First-principles data

[r2SCAN+rVV10 with HSE06 band edges] LaLuO3(100)/Cu2O(110) junction, fit 2: valence band offset of the film with respect to the substrate = -2.12 eV, conduction band offset of the film with respect to the substrate = 2.48 eV
[r2SCAN+rVV10] I4/mmm Na3PaF8(001) on Pm-3m SrTiO3(100): separation work = 0.986 J m-2, minimum interfacial distance = 2.10 Å, interface dipole = -2.67 eV
[HSE06 + spin-orbit coupling] junction between Si1−xGex (x = 0.875) and Si0.59375Ge0.28125Sn0.125 on a (001) Si0.03125Ge0.96875 substrate: conduction band offset of the second layer with respect to the first layer = -0.265 eV, valence band offset of the first layer with respect to the second layer = 0.218 eV, computed band gap of the first layer = 0.824 eV, computed band gap of the second layer = 0.777 eV
[r2SCAN+rVV10 with HSE06 band edges] CdZnTe2(100) [zincblende (110)]/MoSe2(0001) junction: valence band offset of the film with respect to the substrate = 0.0329 eV, conduction band offset of the film with respect to the substrate = 0.161 eV
[r2SCAN+rVV10] tetragonal BaTiO3(100) on BiCuS2(001): separation work = 0.591 J m-2, minimum interfacial distance = 1.93 Å, interface dipole = -2.18 eV
[r2SCAN+rVV10] MgTe(10-10) on rhombohedral Al2O3(01-12): separation work = 0.675 J m-2, minimum interfacial distance = 2.02 Å, interface dipole = 1.29 eV
[r²SCAN] Cd4OS3 (#31): computed Eg = 1.14 eV
[r2SCAN+rVV10] F-43m TaRuSb(110) on Pnma GeS(100): separation work = 1.29 J m-2, minimum interfacial distance = 2.41 Å, interface dipole = 0.196 eV
[r2SCAN+rVV10 with HSE06 band edges] Co3O4(100) with a WN(10-12) overlayer (remark: this method failed a lab check: a barrier's change between two metals on one substrate): Ec − EF at the interface = 1.42 eV, EF − Ev at the interface = 1.78 eV
[r2SCAN+rVV10] Ca2SnO4(010) on WSe2(0001): separation work = 0.492 J m-2, minimum interfacial distance = 3.07 Å, interface dipole = -0.423 eV
[r2SCAN+rVV10] PdHg(101) on BaWO4(101): minimum interfacial distance = 2.55 Å, interface dipole = 1.45 eV
[r2SCAN+rVV10] TiN(100) on TiS2(0001) (remark: this method failed a lab check: work of separation): separation work = 1.48 J m-2